DFT results

- GdSbBr$_{6}$ (C2): r2SCAN+rVV10 exfoliation energy normalised by in-plane area 10.6 meV/Å^2